* the reaction 3/2 [Al(N(CH3)2)3]2(g) + 2 Ni(CO)4(g) → Ni2Al3(s) + 9 CH3NCH2(g) + 8 CO(g) + 9/2 H2(g): rev-vdW-DF2 (remark: this method missed its lab check, putting depositions too far uphill) electronic energy change of the reaction, ΔE 18.45 eV, Gibbs reaction energy at 200 °C, all gases at 1 bar each 3.54 eV, Gibbs reaction energy at 300 °C, all gases at 1 bar each 0.86 eV, Gibbs reaction energy at 400 °C, all gases at 1 bar each -1.81 eV
* wurtzite GaN (P6_3mc), W atom occupying a Ga lattice site, charge +1, 2 unpaired electrons, no free-carrier scattering, 1e20 defects/cm³: r2SCAN + T-matrix and Boltzmann transport (remark: this method missed its lab check on dopants that give free carriers; the defect's scattering is probably a little low; leaves out scattering by the defect's spin or reorientation) average phonon-defect scattering rate at 1 THz due to force-constant changes only 0.071 ns⁻¹, average phonon-defect scattering rate at 1.5 THz due to force-constant changes only 0.39 ns⁻¹, average phonon-defect scattering rate at 2 THz due to force-constant changes only 1.4 ns⁻¹, average phonon-defect scattering rate at 3 THz due to force-constant changes only 16 ns⁻¹, average phonon-defect scattering rate at 4 THz due to force-constant changes only 48 ns⁻¹, average phonon-defect scattering rate at 6 THz due to force-constant changes only 23 ns⁻¹
* wurtzite ZnO (P6_3mc), Mo atom occupying a Zn lattice site, charge +2, spin 1, about C3v symmetry, nucleus: Mo with 5 O at 1.91 to 2.19 Å, part of the defect and with the most spin: DD-PBE0 on HSE06 geometries (remark: transition-metal guests' couplings missed their lab check; the orbital term is left out, and may be large) ⁹⁵Mo Fermi-contact hyperfine constant 92.1 MHz, anisotropic ⁹⁵Mo hyperfine constant b (A∥ = a + 2b) -15.7 MHz
* amorphous ternary oxide containing indium and gallium in a mole ratio of 1 to 5, O atom (bonded to 3 Ga at 1.88 to 1.91 Å), defect-free, quenched sample 8: LAK on r2SCAN geometries (remark: such values missed their lab check; a learned potential made the glass) C_Q (e²qQ/h) of ¹⁷O 5.33 MHz
* Zn monomer on monolayer MoTe2: r2SCAN+rVV10 minimum adatom–Te distance at the TS of the lowest-barrier hop 3.49 Å, Δz from the clean surface's topmost atom, at the saddle point of the hop with the lowest activation energy 2.98 Å, Bader charge in the transition state (TS) of the easiest hop 0.03 e, abs(m_s) of the adatom from Hirshfeld partitioning, saddle point of the lowest-barrier hop 0.00 μB
* zinc-blende Si0.5Ge0.5, Au atom occupying a Si lattice site, an ordered alloy, net spin 2 μB at charge +1 and 1 μB at charge 0: DFT (r2SCAN) (remark: the spin is unsure; a lower electronic state was found; such values missed their lab check) Franck–Condon relaxation energy in charge state +1 after a vertical transition from charge state 0 0.07 eV, Huang-Rhys parameter for charge state +1, from the relaxed geometry of charge state 0 5.9, effective harmonic phonon energy of the q = +1 potential energy curve in the +1/0 configuration coordinate diagram 11 meV, Franck–Condon relaxation energy in charge state 0 after a vertical transition from charge state +1 0.05 eV, Huang-Rhys parameter for charge state 0, from the relaxed geometry of charge state +1 3.9, effective harmonic phonon energy of the q = 0 potential energy curve in the +1/0 configuration coordinate diagram 13 meV
* pristine (110) facet of Ta, ordered monolayer of the sulfonic acid C10H5F17O3S (R-SO3H → RSO3* + ½ H2, R = 1H,1H,2H,2H-perfluorodecyl), 3.26 molecules per nm², 1 per cell: optB88-vdW on rev-vdW-DF2 geometries (remark: not checked against measurements; noisy by about 0.05 eV) bare-substrate work function 4.98 eV
* monoclinic Ga2O3, native Ga interstitial adjacent to a Mg atom occupying a Ga lattice site, charge +1, spin 1/2, on the Ga site with 6 O at a mean 2.00 Å, about C1 symmetry, nucleus: Ga with 4 O at 1.82 to 2.02 Å and 1 Ga at 2.48 Å, part of the defect, 2.48 Å from the atom with the most spin: hybrid DFT (HSE06) (remark: this charge is never the stable one) C_Q(⁶⁹Ga) -28.4 MHz, EFG asymmetry parameter η 0.30, atomic spin population (Voronoi partitioning) 0.167 electrons, atomic s spin population ρ_s (PAW sphere) 0.039 electrons, PAW-sphere p spin population of the atom 0.051 electrons, d-orbital spin population in the atom's PAW sphere 0.031 electrons
* wurtzite AlN co-doped with 25% Mg and 25% Zr on the cation sublattice, with the dopants restricted to every other basal plane, stress-free, Al24Mg12Zr12N48 cell: DFT (PBEsol) (remark: the same calculation in r2SCAN+rVV10 missed its lab check) kt2 (electromechanical coupling) 18.7 %
* amorphous ternary oxide containing indium and zinc in a mole ratio of 5 to 1, In atom (bonded to 5 O; 3.66 Å from the defect) at interstitial H (charge +1; as a hydroxyl; nearest metals Zn at 2.3 Å, In at 2.4 Å, In at 2.4 Å, In at 2.6 Å and In at 3.7 Å): LAK on r2SCAN geometries (remark: such values missed their lab check, which had only other elements; a learned potential made the glass; the sign means little, as η is near 1) ¹¹⁵In nuclear quadrupole coupling constant (C_Q) 325 MHz
* surface reaction CH3CH(CH3)OH_ads → CH3CH(CH2)OH_ads + H_ads on Rh(111) with 3.0 × 10¹⁴ cm⁻² of preadsorbed CH2CHCH2, 1.01 nm² cell: harmonic transition-state theory on optB88-vdW//rev-vdW-DF2 (remark: the same calculation in rev-vdW-DF2 missed its lab check on clean surfaces' barriers; may be too fast, as any rise to the separated fragments isn't counted) 200 °C forward rate constant, log10(k/s⁻¹) 3.3, 300 °C forward rate constant, log10(k/s⁻¹) 4.9, 400 °C forward rate constant, log10(k/s⁻¹) 6.0
* N in place of O at the 180° domain wall on (010) in polar orthorhombic (Pca21) ZrO2, with the tetragonal pattern kept and the polar layers in register, charge -1, defect at (0.25, 0.25, 0.25) of the non-polar parent's cell, 4-fold O site, one defect per 54 Å² of wall: PBEsol on r2SCAN+rVV10 geometries (remark: not checked against measurements; uncorrected for its images' field, which can attract the wall) E_bind (defect–wall, positive when attractive) -0.002 eV, absolute value of the defect energy difference between the two domains 0.002 eV
* reaction NiCp(NO)* → Ni(NO)* + (Cp)* on Ni/Si-terminated NiSi(111) precovered with 2.6 Si per nm², 1.16 nm² cell: harmonic transition-state theory on optB88-vdW//rev-vdW-DF2 (remark: the same calculation in rev-vdW-DF2 missed its lab check on clean surfaces' barriers; the path may rise further; only an estimate, as no saddle converged; may be too fast, as any rise to the separated fragments isn't counted) log₁₀ of the surface reaction probability per collision from the gas phase at 300 °C 0.0
* the gas-phase reaction MoH2Cp2 + Si(NH2)(OSiH3)3 → MoH2(NH2)Cp + Si(OSiH3)3(cyclo[CHCHCHCHCH]), second reactant: a molecular model of an amino group on oxide; surface modeled: silicon oxynitride: ωB97X-D3(BJ) ΔS_r(T = 298 K, P = 1 bar) 22.6 J/(mol K), zero-point vibrational energy contribution to the heat of reaction -9.1 kJ/mol
* Nb/Cu(111) (single adatom): DFT (PBEsol) (remark: the same calculation in r2SCAN+rVV10 missed its lab check on metal adatoms) E_ad, free-atom reference (negative for exothermic adsorption) -3.953 eV
* Ta substituting for Al at the Σ3 (111)[1-10] symmetric tilt grain boundary in CsCl-type NiAl, one solute atom per 0.57 nm²: DFT (r2SCAN) (remark: not checked against measurements; the fracture surfaces are metastable) Rice-Wang change in work of separation per solute atom, solute left in its as-cleaved position (negative if embrittling) 1.22 eV, change in the Griffith work of interfacial separation due to the solute (solute left at the site where cleavage finds it) 0.34 J/m^2, E(solute at its as-cleaved free-surface site) − E(solute substituted in bulk NiAl) 0.50 eV
* IrSi (Pnma), Cr atom occupying a Si lattice site: PBEsol on r2SCAN geometries (remark: not checked against measurements) Cr impurity formation energy, referenced to bulk Cr and bulk Si 2.81 eV
* Mo solute at the Rh(111)∥bcc-Ta(110) CSL interface, most stable site, one solute atom per 0.75 nm², matched at 6:5 surface cells, rotated by 19.5°, Ta strained by -0.4% and -2.4%: DFT (r2SCAN) (remark: an idealized interface, with no sites tried inside the Ta) smallest Mo-Rh spacing around the Mo solute 2.61 Å, atoms-in-molecules (AIM) charge of the Mo solute atom 1.07 e, atomic volume of the Mo solute (Voronoi) 13.6 Å^3
* monoclinic HfO2 (P21/c), Ca on Hf's site next to Ti on Hf's site, charge -1, spin 1/2, about C1 symmetry, nucleus: Hf with 7 O at 2.02 to 2.28 Å, 2.15 Å from the atom with the most spin: PBEsol on HSE06 geometries (remark: this charge is never the stable one) atomic spin population (Voronoi partitioning) -0.001 electrons
* amorphous multicomponent oxide with In, Ga and Zn cations in a mole ratio of 4:1:1, metal with a share of the trapped electrons at an O vacancy holding one H (charge -1; with two electrons trapped on metals): DFT (r2SCAN) (remark: such values missed their lab check, which had only other elements; a learned potential made the glass; most sites may ionize in a larger cell; some sites aren't minima in HSE06; some sites include a lasting rearrangement of the glass; most sites are probably less stable than at charge +1) ¹¹⁵In NMR quadrupolar coupling magnitude abs(C_Q), averaged over 33 In sites 239 MHz, minimum magnitude of the ¹¹⁵In quadrupolar coupling constant C_Q over 33 In sites 109 MHz, max. absolute ¹¹⁵In QCC (C_Q, 33 In sites) 405 MHz, spread (1 s.d.) in the absolute value of the nuclear quadrupole coupling constant C_Q of ¹¹⁵In among 33 sites where the atom is indium 66 MHz, average magnitude of C_Q = e²qQ/h for ¹¹⁵In over the 5 sites with In–O coordination number 3 253 MHz, average magnitude of C_Q = e²qQ/h for ¹¹⁵In over the 18 sites with In–O coordination number 4 248 MHz
* reaction Cu(hfac)(cod)* → Cu(cyclo[CH2CH2CHCHCH2CHCHCH])(hfac)* + H* on Al-terminated θ-CuAl2(001) precovered with 21.9 Cu per nm², 1.83 nm² cell, cod: 1,5-cyclooctadiene, hfac: hexafluoroacetylacetonate: rev-vdW-DF2 (remark: the barrier may be far too high, as the path may not begin at the reactant's lowest pose; counts from the reactant's rearranged layer; the top may be too high, as its layer is in a higher form than the reactant's; the layer is metastable) C–H distance in the transition state, breaking bond 1.66 Å, imaginary frequency of the transition state (magnitude, rigid slab) 820 1/cm, Q_ads^TS (Bader, net) -0.75 e, ZPE correction to E_a,fwd -0.18 eV
* alpha-BeO, B atom occupying a Be lattice site adjacent to a B atom occupying a Be lattice site, charge 0, C1 symmetry, local vibrational mode: the highest of 2, mainly a stretch of O-B: DFT (r2SCAN) (remark: its lab check passed, but had no case like this) vibrational frequency in the harmonic approximation 1211 1/cm, harmonic LVM frequency with the defect's B pair as ¹⁰B–¹⁰B instead of ¹¹B–¹¹B 1248 1/cm, harmonic vibrational frequency with ¹⁸O substituted for ¹⁶O at an O site 1.40 Å from the defect B atom 1192 1/cm
* Ru(0001) surface with a monolayer of hydrogen adsorbed at fcc hollow sites, O atom (in a molecule with no bond to the surface; bonded to C) of intact adsorbed benzaldehyde, coverage 0.99 per nm²: r2SCAN on r2SCAN+rVV10 geometries (remark: a charge-transfer final state, so the main line may lie higher) final-state partial charge on O from Bader analysis, including the charge of the core hole -0.72 e, adsorbate's uptake of Bader electrons in response to core ionisation (overstates the charge transfer) 0.74
* hydroxylated m-ZrO2(001) slab with 7.5 bridge-bonded OH per nm² of surface, surface Zr atom (bonded to 6 O, and to N of the adsorbate; 1.0 Å below the adsorbate-free surface's top heavy atom) beside the adsorbed product of the step O-H* + Zr(NEtMe)4 → O-Zr(NEtMe)3* + HNEtMe, coverage 0.93 per nm²: PBEsol ΔSCF on r2SCAN+rVV10 geometries (remark: its lab check passed, but had no case like this; the product may have lower forms; less sure for a transition metal in a compound) Zr 3d5/2 binding energy shift relative to the substrate peak -0.08 eV
* Sc-terminated ScSi(010) slab with Ga substituted at one Sc site 2.6 Å below the surface, axes c < a < b: BEEF-vdW on rescaled rev-vdW-DF2 geometries (remark: the same calculation in rev-vdW-DF2 missed its lab check on pure metals; run without spin, though it may be magnetic; reference state: run without spin, though it may be magnetic) segregation energy ΔE_seg referenced to a like site 4.8 Å beneath the surface (negative values favour this site) -0.05 eV
* hafnon (HfSiO4), vacancy on the O sublattice adjacent to a Si-on-Hf antisite, charge +2: DFT (r2SCAN) O QTAIM charge (single atom, 4.9 Å from the defect centre, higher-valued of 2 site types there) -1.44 e
* amorphous ternary oxide containing indium and zinc in a mole ratio of 1 to 5, In atom (with a share of the trapped electrons; neighbours O at 2.09, 2.15, 2.22 and 2.27 Å; nearest metal Zn at 2.61 Å; 2.78 Å from the defect) at interstitial H (charge -1; as a hydroxyl; nearest metals Zn at 2.3 Å, Zn at 2.5 Å, Zn at 2.5 Å, Zn at 2.5 Å and In at 2.8 Å): DFT (r2SCAN) (remark: a learned potential made the glass; it may ionize in a larger cell; metals trap two of the electrons, and in HSE06 such forms are almost never as stable as charge +1; includes a lasting rearrangement of the glass) increase in s-electron count within the atomic sphere relative to the same atom without the defect 0.12
* free-standing (010) slab of polar orthorhombic (Pca21) ZrO2 with 6 cation layers, polar axis c, 2×1 cell, bare, doped with 1 La for Zr and 1 interstitial H per 54 Å² cell, dopants in the outermost cation layer: PBEsol on r2SCAN+rVV10 geometries (remark: not checked against measurements) solution energy with chemical potentials set by H2O, hexagonal La2O3 and monoclinic ZrO2 -1.868 eV per La, ΔE_vac(doped) − ΔE_vac(undoped) with ΔE_vac taken as dopant-side face minus far face -1.60 eV
* pristine cobalt (0001) substrate, surface Co atom (bonded to 9 Co, and to C and O of the adsorbate; 0.1 Å above the adsorbate-free surface's top heavy atom) beside the adsorbed product of the step OMe* → H2C=O* + H* (earlier: OMe is adsorbed alone), coverage 1.19 per nm²: r2SCAN ΔSCF on r2SCAN+rVV10 geometries (remark: the product may have lower forms; about the mean of a spin-split line) Co 2p3/2 binding energy shift relative to the substrate peak 0.00 eV, initial-state component of the Co 2p3/2 binding energy shift with respect to the substrate line -0.14 eV, final-state contribution to the Co 2p3/2 core-level shift relative to the substrate peak 0.14 eV
* polar orthorhombic HfO2 (space group Pca2_1) with 3.12% of the cations replaced by Y and 3.12% by V, stress-free, one quasi-random Hf30YVO64 cell, lowest unconstrained path found for polarization reversal in 32 formula units: r2SCAN+rVV10 (remark: not checked against measurements; the saddle is unconfirmed) polarization reversal barrier 46.4 meV per formula unit
* aqueous W-O scission with Cl⁻ as the etching species (WO2(OH)-OWO2OH cluster for WO3), 3 further explicit waters, etchant at 1 mol/L, a path on which the metal first binds the new group: B3LYP-D4/C-PCM (remark: this method missed its lab check; rough, as its top isn't a saddle; the metal has fewer neighbors than in many solids, so may react far more easily than its film; the metal may hold too few waters; ωB97M-V's barriers on metals are below measured ones; forms with a further bridge, which can be much lower, were left out) Gibbs free energy at 25 °C of the upper point relative to the lower point (points taken from the ωB97M-V barrier) 41.9 kJ/mol
* 2H-MoSe2 (P6_3/mmc), Au atom occupying a Mo lattice site: hybrid DFT (HSE06) ZPL (e⁻ capture at q = 0) 0.78 eV, reorganization energy for electron capture by the q = 0 defect 0.16 eV, ⟨ħω⟩ (e⁻ capture, initial q = 0) 19 meV, lower limit of the Huang-Rhys parameter for electron capture at q = 0 8.4, classical barrier for nonradiative electron capture in the 0 charge state 0.62 eV, PL band maximum ħω_max for radiative capture of a CBM electron in charge state 0 0.63 eV